YGa6 [P4/nbm] / r2SCAN meta-GGA / density: 6.38 g/cm³
AlB2-type ytterbium diboride / r2SCAN meta-GGA / density: 9.32 g/cm³ [experimental value: density = 9.47 g/cm³ (hexagonal, theoretical density)]
SrPdCuSn2 [I-4m2] / r2SCAN meta-GGA / density: 7.07 g/cm³
tetragonal Fe5Se4 [#87] / r2SCAN meta-GGA / density: 6.44 g/cm³
orthorhombic HfWO4 [#65] / r²SCAN+U / density: 9.68 g/cm³
hexagonal La2ScZn3 [#194] / r2SCAN meta-GGA (remark: elastically unstable) / density: 6.25 g/cm³
tetragonal Pt2MnAl [#139] / r2SCAN meta-GGA / density: 13.4 g/cm³
tetragonal PuOI [#129] / r²SCAN+rVV10 / density: 8.64 g/cm³ [experimental value: density = 8.46 g/cm³ (tetragonal, 293 K)]